DFT results

crystal & symmetry & system & theory & distance of the tellurium atom from its nominal lattice position [Å] \\
\hline
C & Fd-3m & Te_C center, -1 charge state, spin 1/2, Te relaxed off-center & DFT (r2SCAN) & 0.57 \\